Simulation summary

[r2SCAN meta-GGA] Rb2IrBr2F4 (I4/mmm, tetragonal), 193Ir nuclear gamma resonance (NGR) spectrum: nuclear quadrupole splitting of Ir = -6.36 mm/s, Vzz(Ir) = -41.2 ×10²¹ V/m², ηQ(Ir) = 0.00
[r2SCAN meta-GGA] CuAu2 (I4/mmm), 197Au Mössbauer spectrum: nuclear quadrupole splitting of Au = 0.45 mm/s, Vzz(Au) = 4.22 ×10²¹ V/m², ηQ(Au) = 0.00
[r2SCAN meta-GGA] Y2CoIrAl (Imm2, orthorhombic), 193Ir nuclear gamma resonance (NGR) spectrum: nuclear quadrupole splitting of Ir = -4.36 mm/s, Vzz(Ir) = -25.5 ×10²¹ V/m², ηQ(Ir) = 0.82
[r2SCAN+rVV10] CsAuSnS3 (C2/m, monoclinic), 197Au nuclear gamma resonance (NGR) spectrum: nuclear quadrupole splitting of Au = -6.21 mm/s, Vzz(Au) = -58.5 ×10²¹ V/m², ηQ(Au) = 0.07
[r2SCAN meta-GGA] La2Ir3AuAs4 (P-4m2, tetragonal), 197Au nuclear gamma resonance (NGR) spectrum: nuclear quadrupole splitting of Au = -0.31 mm/s, Vzz(Au) = -2.94 ×10²¹ V/m², ηQ(Au) = 0.00
[r2SCAN meta-GGA] Ni2AuSn (Pmmn, orthorhombic), 197Au nuclear gamma resonance (NGR) spectrum: nuclear quadrupole splitting of Au = 0.17 mm/s, Vzz(Au) = 1.56 ×10²¹ V/m², ηQ(Au) = 0.29
[r2SCAN meta-GGA] CaYPdAu (Amm2, orthorhombic), 197Au nuclear gamma resonance (NGR) spectrum: nuclear quadrupole splitting of Au = 1.34 mm/s, Vzz(Au) = 12.6 ×10²¹ V/m², ηQ(Au) = 0.22
[r2SCAN meta-GGA] La5Ni2Au2 (Cmce, orthorhombic), 197Au nuclear gamma resonance (NGR) spectrum: nuclear quadrupole splitting of Au = -1.60 mm/s, Vzz(Au) = -13.7 ×10²¹ V/m², ηQ(Au) = 0.80
[r2SCAN meta-GGA] MgTiIrIn (P4mm, tetragonal), 193Ir nuclear gamma resonance (NGR) spectrum: nuclear quadrupole splitting of Ir = 0.44 mm/s, Vzz(Ir) = 2.88 ×10²¹ V/m², ηQ(Ir) = 0.00
[r2SCAN meta-GGA] CaIrGa (Pnma), 193Ir Mössbauer spectrum: nuclear quadrupole splitting of Ir = 1.86 mm/s, Vzz(Ir) = 11.4 ×10²¹ V/m², ηQ(Ir) = 0.62
[r2SCAN meta-GGA] Hf3Ni2IrGa3 (P-62m), 193Ir Mössbauer spectrum: nuclear quadrupole splitting of Ir = 5.11 mm/s, Vzz(Ir) = 33.1 ×10²¹ V/m², ηQ(Ir) = 0.00
[r2SCAN meta-GGA] LiBaIrF6 (P312, trigonal), 193Ir nuclear gamma resonance (NGR) spectrum: nuclear quadrupole splitting of Ir = -0.05 mm/s, Vzz(Ir) = -0.32 ×10²¹ V/m², ηQ(Ir) = 0.00
[r2SCAN+rVV10] Ca2Au2Bi (P4/mbm, tetragonal), 197Au nuclear gamma resonance (NGR) spectrum: nuclear quadrupole splitting of Au = 2.23 mm/s, Vzz(Au) = 19.2 ×10²¹ V/m², ηQ(Au) = 0.78
[r2SCAN meta-GGA] Ba8PdAu2In (P2/m), 197Au Mössbauer spectrum: nuclear quadrupole splitting of Au = -0.35 mm/s, Vzz(Au) = -2.91 ×10²¹ V/m², ηQ(Au) = 0.91
[r2SCAN meta-GGA] Hf2MoIr (P4/mmm, tetragonal), 193Ir nuclear gamma resonance (NGR) spectrum: nuclear quadrupole splitting of Ir = -3.61 mm/s, Vzz(Ir) = -23.4 ×10²¹ V/m², ηQ(Ir) = 0.00
[r2SCAN meta-GGA] ZrPdAu2 (Pmmn), 197Au Mössbauer spectrum: nuclear quadrupole splitting of Au = 0.45 mm/s, Vzz(Au) = 3.71 ×10²¹ V/m², ηQ(Au) = 0.98